First-principles data

1. baddeleyite-type HfO<sub>2</sub>, complex formed by a Ca-for-Hf substitution and interstitial Li (Ca<sub>Hf</sub>–Li<sub>i</sub>), charge 0, spin 1/2, about C1 symmetry, nucleus: Hf with 7 O at 2.04 to 2.24 Å, 3.43 Å from the atom with the most spin: HSE06 (remark: this charge is never the stable one; the isotropic part lacks core polarization) hafnium-177 hyperfine interaction tensor eigenvalue closest to zero -8.27 MHz, ¹⁷⁷Hf principal hyperfine coupling constant (middle by magnitude) -9.10 MHz, largest-magnitude principal value of the ¹⁷⁷Hf hyperfine tensor -9.74 MHz